DFT results

At the ωB97M-V//ωB97X-D3(BJ) level, the gas-phase ion-pair formation e⁻ + BMe2(OSiMe3) → BMe(OSiMe3)⁺ + CH3⁻ + e⁻ (remark: not checked against measurements) shows a thermochemical threshold at 0 K of 9.26 eV.